Computed values

r2SCAN + transition-state theory predicts that a-InGaZnO4 (cooled at 270 K/ps) with interstitial H (168-atom supercell, sample 4) (remark: a learned potential made the glass; the activation energy is too high, to judge by measurements) has a log10 of the diffusivity's Arrhenius prefactor in cm²/s (charge +1, 100 to 400 °C) of -2.5. HSE06 + transition-state theory with r2SCAN prefactors predicts that an O vacancy in amorphous In-Zn oxide (In:Zn = 1:2) (156-atom sample no. 6) (remark: a learned potential made the glass; not checked against measurements) has a log10 of the diffusivity's Arrhenius prefactor in cm²/s (charge +2, 100 to 400 °C) of -0.9.